Simulation summary

TM predicts that a (100)-oriented surface of Ca-Ir-Ga compound Ca2Ir2Ga [No. 71] (t_film = 4.0 Å) (remark: doubtful: it includes the strain energy of another functional's geometry) has a specific surface energy of 1.39 J/m².

PET-OMat-S (machine-learned potential) predicts that a (101)-oriented surface of Mg-Zr-Co compound MgZr3Co2 [No. 123] (t_film = 5.9 Å) has a specific surface energy of 1.44 J/m².